First-principles data

Calculations on Y2NiPt3Si4 [P-4m2, tetragonal] with r²SCAN yield a density of states at the Fermi level with spin-orbit coupling of 0.48 per eV per atom and an atomization energy per atom with SOC of 5.77 eV per atom.
Calculations on CrMn2ZnN [P4/mmm, tetragonal] with r²SCAN yield a Mn NQCC (absolute value) of 49.6 MHz, a highest ν_NQR(Mn) of 14.6 MHz, a zinc electric field gradient (Vzz) of 2.34 ×10²¹ V/m², a zinc electric field gradient (EFG) asymmetry parameter of 0.00, a Zn NQCC (absolute value) of 6.91 MHz and a highest ν_NQR(Zn) of 2.07 MHz.